DFT results

Formula	Symmetry	Method	Mixing energy relative to MgTi2O5 and MgZr2O5 in the Cmcm structure [meV atom⁻¹]
MgZrTiO5	No. 36	r2SCAN+D3(BJ)-ATM	15.21